First-principles data

amorphous H₁₂Si₁₀₈ (a-Si:H, 10 at.% H), reaction Si-Si + H2 → Si-H + H-Si of one molecule with one Si-Si bond, at one 2.37 Å bond picked for a low transition state, with the attacked Si bonded to 4 Si, and the leaving Si to 4 Si at angles of 84°, 121° and 131° to the bond, with the molecule beside it, before it reacts
functional: r²SCAN+rVV10
remark: a learned potential made the glass
Bader charge on Si at the site of attack: 0.01 e
AIM charge on the departing silicon atom: 0.05 e
atoms-in-molecules (AIM) net charge of the molecule's attacking hydrogen: -0.06 e
net Bader charge on the transferring H: -0.01 e

Si₃₂C₁₆O₄₈H₃₂ model of organosilicate glass (SiCOH) in which one bridge in four is CH₂, reaction Si-O + H2O → Si-OH + H-O of one molecule with one Si-O bond, initial state with the molecule next to one 1.63 Å bond chosen for a low-lying TS, where the attacked Si has 4 O neighbors and the leaving O has 2 Si, at 134° to that bond
functional: r²SCAN+rVV10
remark: the glass is a bond-switching model
Bader charge on Si at the site of attack: 3.27 e
AIM charge on the departing oxygen atom: -1.64 e
Bader charge of the molecule-derived O: -1.23 e
net Bader charge on the transferring H: 0.60 e

carbon-doped oxide (SiCOH) with one CH3 per Si (amorphous Si₂₂C₂₂O₃₃H₆₆ model), reaction Si-O + NH3 → Si-NH2 + H-O of one molecule with one Si-O bond, at one 1.65 Å bond picked for a low transition state and for a low product, with the attacked Si bonded to 3 O and 1 C, and the leaving O to 2 Si at an angle of 128° to the bond, in the product
functional: r²SCAN+rVV10
remark: the glass is a bond-switching model
Bader charge on Si at the site of attack: 3.12 e
AIM charge on the departing oxygen atom: -1.50 e
Bader charge of the molecule-derived N: -1.61 e
net Bader charge on the transferring H: 0.65 e

SiBCN glass (H atomic fraction 8%, model stoichiometry Si₂₈B₂₄N₅₄C₈H₁₀), reaction Si-N + H2O → Si-OH + H-N of one molecule with one Si-N bond, at one 1.74 Å bond picked as typical, with the attacked Si bonded to 4 N, and the leaving N to 1 B and 2 Si at angles of 116° and 121° to the bond, with the molecule beside it, before it reacts
functional: r²SCAN+rVV10
remark: the glass is a bond-switching model; other bonds change too
Bader charge on Si at the site of attack: 3.12 e
AIM charge on the departing nitrogen atom: -2.29 e
Bader charge of the molecule-derived O: -1.33 e
net Bader charge on the transferring H: 0.62 e

amorphous Si3N4, reaction Si-N + H2 → Si-H + H-N of one molecule with one Si-N bond, at one 1.74 Å bond picked as typical, with the attacked Si bonded to 4 N, and the leaving N to 3 Si at angles of 109° and 130° to the bond, with the molecule beside it, before it reacts
functional: r²SCAN+rVV10
remark: a learned potential made the glass
Bader charge on Si at the site of attack: 3.10 e
AIM charge on the departing nitrogen atom: -2.31 e
atoms-in-molecules (AIM) net charge of the molecule's attacking hydrogen: 0.01 e
net Bader charge on the transferring H: -0.05 e

hydrogenated amorphous silicon carbide (SiC:H) with 42% H (modelled as Si40C44H60), reaction Si-Si + H2 → Si-H + H-Si of one molecule with one Si-Si bond, at one 2.49 Å bond picked for a low product, with the attacked Si bonded to 3 C and 1 Si, and the leaving Si to 1 H, 2 C and 1 Si at angles of 96°, 107° and 119° to the bond, with the molecule beside it, before it reacts
functional: r²SCAN+rVV10
remark: the glass is a bond-switching model
Bader charge on Si at the site of attack: 1.96 e
AIM charge on the departing silicon atom: 2.10 e
atoms-in-molecules (AIM) net charge of the molecule's attacking hydrogen: 0.02 e
net Bader charge on the transferring H: -0.07 e

Si₄O₅N₂ with an amorphous structure, reaction Si-N + H2O → Si-OH + H-N of one molecule with one Si-N bond, at one 1.73 Å bond picked as typical, with the attacked Si bonded to 2 O and 2 N, and the leaving N to 3 Si at angles of 107° and 129° to the bond, before the molecule comes
functional: r²SCAN+rVV10
remark: a learned potential made the glass
Bader charge on Si at the site of attack: 3.18 e
AIM charge on the departing nitrogen atom: -2.31 e

amorphous Si2N2O, reaction Si-O + NH3 → Si-NH2 + H-O of one molecule with one Si-O bond, at one 1.61 Å bond picked as typical, with the attacked Si bonded to 3 O and 1 N, and the leaving O to 2 Si at an angle of 122° to the bond, at the transition state
functional: r²SCAN+rVV10
remark: a learned potential made the glass; the attacked bond doesn't fully break
Bader charge on Si at the site of attack: 3.20 e
AIM charge on the departing oxygen atom: -1.54 e
Bader charge of the molecule-derived N: -1.56 e
net Bader charge on the transferring H: 0.60 e